{"formula": "Ba2Pd4SbBi3", "sg": "C222", "case": "Pt substituting for Pd (site 2 of 3), 1 in 12", "xc": "r²SCAN", "density of states within about 0.4 eV of the Fermi level [states/eV per atom]": 0.489}
{"formula": "SrVZnF6", "sg": "P312", "case": "(11-20)-oriented surface, 8.1 Å thick layer", "xc": "PBEsol", "electron affinity [eV]": 2.97}
{"formula": "MgTiZn2", "sg": "Fm-3m", "case": "(110)-oriented surface, 6.7 Å thick layer", "xc": "mBEEF", "density of states within about 0.2 eV of the Fermi level [states/eV per atom]": 0.669}
{"formula": "Pb7SnS4Se4", "sg": "P2/m", "case": "neutral selenium monovacancy, 32-atom host supercell, chemical potentials taken from the elemental phases", "xc": "PET-MAD-S 1.6 (machine-learned potential)", "defect formation energy [eV]": 2.61}
{"formula": "Cs2NbSBr5", "sg": "I4mm", "case": "neutral cesium monovacancy, simulation box of 36 atoms", "xc": "r²SCAN", "mean outward shift of the defect site's first shell of neighbours [Å]": 0.018, "largest shift of a host atom [Å]": 0.070}
{"formula": "ZrGeO4", "sg": "C2/c", "case": "copper substitutional on zirconium, 1 out of 4", "xc": "r²SCAN", "net spin moment of the cell [μB]": 3, "largest spin moment on one atom [μB]": 0.939}
{"formula": "W2B", "sg": "I4/mcm", "case": "Pb substituting for W, 6.25% Pb", "xc": "PBEsol", "density of states within about 0.4 eV of the Fermi level [states/eV per atom]": 0.507}
{"formula": "Ca2YAu2AgIn3", "sg": "Amm2", "case": "(010)-oriented surface, 13.5 Å thick layer", "xc": "HSE06", "work function [eV]": 3.18}
{"formula": "K2VBr6", "case": "(111) film, about 12 Å thick (on the ordered crystal's own axes), with Ag for the outermost K", "xc": "r²SCAN", "net moment [μB/atom]": 0.11}
{"formula": "LaZn2As2", "sg": "P-3m1", "xc": "WC", "density of states within about 0.2 eV of the Fermi level [states/eV per atom]": 0.386}
{"formula": "Hf3Zr5N8", "sg": "R-3m", "case": "titanium substitutional on zirconium (site 3 of 3), 1 out of 10", "xc": "SOGGA", "density of states within about 0.4 eV of the Fermi level [states/eV per atom]": 0.323}
{"formula": "ZrSi2O6", "sg": "C2/c", "case": "(001)-oriented surface, 10.2 Å thick layer", "xc": "r²SCAN+rVV10", "ionization energy [eV]": 6.90}
{"formula": "TaVO5", "sg": "Pnma", "case": "cadmium substitutional on vanadium, 1 out of 4", "xc": "PBE0", "calculated widest gap near the Fermi level [eV]": 2.760, "calculated gap between filled and empty levels [eV]": 2.760, "net spin moment of the cell [μB]": 3, "largest spin moment on one atom [μB]": 1.125}
{"formula": "Ir2CuAl4", "sg": "R-3m", "case": "neutral aluminum monovacancy (10-fold site), simulation box of 49 atoms", "xc": "r²SCAN", "mean outward shift of the defect site's first shell of neighbours [Å]": -0.056, "largest shift of a host atom [Å]": 0.092}
{"formula": "Mo2Zn", "sg": "P-3m1", "case": "(10-10)-oriented surface, 15.3 Å thick layer", "xc": "PBEsol", "density of states within about 0.2 eV of the Fermi level [states/eV per atom]": 0.721}
{"formula": "Mg3AuZn8", "sg": "R3m", "xc": "TM", "density of states within about 0.4 eV of the Fermi level [states/eV per atom]": 0.250}
{"formula": "YRhGe", "sg": "Pnma", "case": "(110)-oriented surface, 3.6 Å thick layer", "xc": "PBEsol", "density of states within about 0.2 eV of the Fermi level [states/eV per atom]": 0.879}
{"formula": "Sc3CoAg2", "sg": "Cmmm", "xc": "HSE06", "remark": "doubtful: it includes the strain energy of another functional's geometry", "energy of formation [eV/atom]": -0.20}
{"formula": "ZnCdN12", "sg": "P1", "xc": "HSE06", "remark": "doubtful: the cell and its end members may not have kept one structure", "energy of mixing from ZnN6 and CdN6 in the C2 structure [meV/atom]": -0.744}
{"formula": "tetragonal Pt2Si", "case": "hafnium substitutional on platinum, 1 out of 16", "xc": "r²SCAN+SOC", "density of states within about 0.4 eV of the Fermi level [states/eV per atom]": 0.391}
{"formula": "MnFeS3", "sg": "P2_1/m", "case": "(100)-oriented surface, 11.1 Å thick layer", "xc": "HSE06", "calculated band gap [eV]": 0.00}
{"formula": "CoGa2", "sg": "Cmcm", "case": "(001)-oriented surface, 6.9 Å thick layer", "xc": "HISS", "work function [eV]": 4.43}
{"formula": "Ni6Sn7Bi", "sg": "Pm", "case": "Ga substituting for Sn (site 5 of 7), 1 in 14", "xc": "LDA", "remark": "doubtful: it includes the strain energy of another functional's geometry", "substitution energy [eV]": -0.05}
{"formula": "Fe8Si", "sg": "I4/mmm", "case": "(101) surface, 9.3 Å film", "xc": "HISS", "density of states within about 0.2 eV of the Fermi level [states/eV per atom]": 0.280, "spin polarisation near the Fermi level [%]": -10.85, "largest spin moment on one atom [μB]": 3.184}
{"formula": "PdNi4AlP", "sg": "P4/mmm", "case": "platinum substitutional on palladium, 1 out of 4", "xc": "PBEsol", "density of states within about 0.4 eV of the Fermi level [states/eV per atom]": 0.304}
{"formula": "Ti2VO6", "sg": "C222", "case": "palladium substitutional on vanadium, 1 out of 4", "xc": "r²SCAN", "substitution energy [eV]": 5.47}
{"formula": "Nb6TaMo", "sg": "Cmcm", "xc": "SG4", "density of states within about 0.4 eV of the Fermi level [states/eV per atom]": 1.229, "energy of mixing from Nb3Mo and Nb3Ta in the I4/mmm structure [meV/atom]": 1.813}
{"formula": "Pd3Ag4", "sg": "Immm", "xc": "WC", "energy of formation [eV/atom]": -0.04}
{"formula": "CsBr", "case": "(10-10)-oriented slab, ca. 13 Å thick, outermost cesium exchanged for thallium", "xc": "N12", "electron affinity [eV]": 1.93}
{"formula": "Ca2GeS4", "sg": "P2_1", "case": "arsenic substitutional on sulfur (site 3 of 4), 1 out of 16", "xc": "HISS", "calculated widest gap near the Fermi level [eV]": 1.890, "calculated gap between filled and empty levels [eV]": 1.890, "net spin moment of the cell [μB]": 1, "largest spin moment on one atom [μB]": 0.401}
{"formula": "LaScPd6", "sg": "P4/mmm", "case": "neutral scandium-on-lanthanum antisite, simulation box of 32 atoms", "xc": "r²SCAN", "mean outward shift of the defect site's first shell of neighbours [Å]": -0.085, "largest shift of a host atom [Å]": 0.103}
{"formula": "Pd8Au", "sg": "I4/mmm", "case": "(100)-oriented surface, 8.3 Å thick layer", "xc": "PBEsol", "work function [eV]": 4.87}